DFT results

a shorted capacitor of wurtzite Al0.67Sc0.33N (0001) between Pt(111) electrodes, 8 cation planes thick, ordered alloy with zigzag chains of the rarer cation, fcc Pt strained to fit the film, abrupt single-domain model, polarized from bottom to top, with one N vacancy in the layer of cation plane 2 from the bottom, one per 55 Å², neutral cell, planes counted from the interface that the polarization points away from; r²SCAN+rVV10 (remark: not checked against measurements); layer-resolved out-of-plane cation–anion polar shift (cation layer 1): 0.32 Å; layer-resolved out-of-plane cation–anion polar shift (cation layer 2): 0.49 Å; layer-resolved out-of-plane cation–anion polar shift (cation layer 3): 0.51 Å; layer-resolved out-of-plane cation–anion polar shift (cation layer 4): 0.52 Å; layer-resolved out-of-plane cation–anion polar shift (cation layer 5): 0.51 Å; layer-resolved out-of-plane cation–anion polar shift (cation layer 6): 0.51 Å